First-principles data

## amorphous InGaZnO4 (cooled at 3 K/ps), O atom (bonded to 1 In and 3 Zn; 2.88 Å from the defect) at interstitial H (charge -1; as a hydroxyl; nearest metals Zn at 2.2 Å, In at 2.6 Å, Ga at 2.6 Å, In at 2.7 Å and In at 2.8 Å)
r²SCAN results
remark: such values missed their lab check; a learned potential made the glass; metals trap two of the electrons, and in HSE06 such forms are almost never as stable as charge +1; includes a lasting rearrangement of the glass
¹⁷O quadrupolar coupling constant C_Q: 1.61 MHz
quadrupolar asymmetry parameter ηQ: 0.82